DFT results

crystal, space group, system, functional, remark, result, measured
33R-SiC, R3m, -1.6% uniaxial strain along [0001], HSE06, -, calculated lowest direct band-gap energy E_dir 4.125 eV, "unstrained SiC (cubic, F-43m): smallest direct gap 6.0 eV (300 K)"
MgZnO2, P3m1, +0.8% biaxial strain in the (0001) plane, RPBE, without LO-TO splitting, highest Γ-point phonon frequency 503 cm^-1, -
monoclinic HgSiO3, C2/m, at 6 GPa, r2SCAN, -, calculated VBM–CBM gap 0.9 eV, -
orthorhombic Ni3Ag3Sn2, Pmm2, -1.6% uniaxial strain parallel to [001], MACE-MPA-0 (machine-learned potential), -, strain energy per atom 0.516 meV/atom; uniaxial stress σ (positive in tension) -0.649 GPa, -
alpha-W, -, -, PBE+SOC, -, DOS near E_F (about ±0.2 eV) 0.434 states/eV per atom; Fermi velocity averaged over the Fermi surface 7.667 10⁵ m/s, -
Ge4WPbO8, P2/m, -, RPBE, -, DOS near E_F (about ±0.4 eV) 0.167 states/eV per atom, -
tetragonal La2ZnTi3O10, I-4m2, -, PBE, -, a-axis length 3.841 angstrom; cell length c 27.40 angstrom; density 5.313 g/cm^3; mean nearest-neighbour distance 1.990 angstrom; d_min(La–first shell) 2.508 angstrom; maximum distance from La to its first-shell neighbors 2.927 angstrom, -
LaVO3, Pm-3m, -, PBEsol, not the ground state; doubtful, highest spin moment of any atom 0.483 μ_B, "LaVO3 (distorted perovskite): ordered moment 1.3 μB (for V, 4.2 K, neutron diffraction)"